Calculated properties

CdHfO3 (space group R3c); hybrid DFT (HSE06); calculated direct gap Eg^dir 4.05 eV; calculated band gap including spin-orbit coupling 4.04 eV